* F-decorated O vacancy near the interface of amorphous HfO₂ on amorphous InGa₃Zn₂O₈, distance from interface 1 into the amorphous HfO₂: 1.0 Å: DFT-HSE06 (remark: one site in one model; shallow levels aren't counted; includes a wider rearrangement of the stack) stable defect charge from VBM to CBM of amorphous InGa₃Zn₂O₈ 1 e
* vacuum-separated ZrO₂ (011) slab containing 8 cation planes and constructed from the non-centrosymmetric orthorhombic structure (space group Pca2_1), polar axis along c, clean surfaces, labeled by the as-cut polarization: one-shot HSE06 on r2SCAN+rVV10 orbitals and geometries (remark: not checked against measurements; the film left that phase as it relaxed, and what it became depends on the search) slab energy in excess of the bulk crystal divided by the total area of both surfaces 1.171 J m⁻², E − E(bulk monoclinic P21/c) 408.0 meV per cation
* bare Ru(0001), bis(ethylcyclopentadienyl)ruthenium adsorbed on a full inhibitor layer of methoxytrimethylsilane (bound by SiMe3(OMe) → SiC4H11O* + ½ H2; 2.5 per nm²), 1.57 nm² cell, gas at 10 Pa: transition-state theory on rev-vdW-DF2//r2SCAN+rVV10 (remark: not checked against measurements; with estimated vibrations) lg θ_eq for molecular adsorption at 250 °C, with no reactions considered -9.4
* (0001) face of beta-Si₃N₄ carrying 6.0 NH₂ sites and 6.0 NH sites per nm², band of the umbrella of CH3 bonded to C (mixed with the wag of CH2 bonded to C and N; 4 modes per cell) at the reacting site after the step N-H* + Hf(NEtMe)4 → N-Hf(NEtMe)3* + HNEtMe, cell area 1.5 nm²: DFT-PBEsol (remark: not checked against measurements; the product may have lower forms; rough, from few k-points) integrated IR absorption intensity per cell, summed over both in-plane polarisations 44 km/mol
* Bi substituting for Al at the Σ7 (321)[-111] symmetric tilt grain boundary in fcc Al, 1 Bi per 0.30 nm² of GB, tension ⊥ GB, 0 K, fixed lateral cell, 52-site bicrystal, min. lateral size 4.9 Å, GB–GB distance 14 Å: DFT-r2SCAN (remark: not checked against measurements) last normal stress before it first gives way 3.9 GPa
* transition state of the gas-phase reaction Ru(C2H5)Cp(CO) + HOSiH2OSiH2OH → RuH(OSiH2OSiH2OH)(C2H5)Cp(CO), singlet path; second reactant: a molecular model of a pair of neighbouring silanols; surface modeled: silica: ωB97X-D3(BJ) H-O distance (breaking bond) 1.40 Å, H-O Mayer bond order (breaking bond) 0.25, distance between the Ru and H atoms of the bond being made 1.61 Å, forming-bond Ru-H Mayer BO 0.61, distance between the Ru and O atoms of the bond being made 2.15 Å, forming-bond Ru-O Mayer BO 0.36
* Rh_5 on clean TaC(100), before reaction with the surface: RPBE (remark: the same calculation in r2SCAN+rVV10 missed its lab check; a larger cell may hold a lower, longer shape) energy of the heaped or upright form less the flat-lying form 0.03 eV
* a-Al₂O₃ with an areal fluorine density of 7.2×10¹⁴ cm⁻², reaction Al* + 3 F* + 2 Si(CH3)3(OCH3)(g) → Al vacancy + AlF(OCH3)2(g) + 2 SiF(CH3)3(g) at a top Al atom (originally bonded to 2 O and 2 F), 1.11 nm² surface cell: rev-vdW-DF2//r2SCAN+rVV10 (remark: r2SCAN+rVV10 missed its lab check on which materials etch; one patch of a glass that a learned potential made; the surface is metastable, as it has a lower form) overall reaction energy per removed atom 2.71 eV